Calculated properties

tetragonal BaSrHfZrO6 (space group I-4, #82), (100) surface plane, 5.9 Å thick layer; DFT (PBEsol); E_vac − E_VBM: 4.99 eV
MoSi2-type Ti2Pd, (100) surface plane, 7.7 Å thick layer; AM05; density of states N(E) averaged over approximately EF ± 0.2 eV: 1.266 states/eV per atom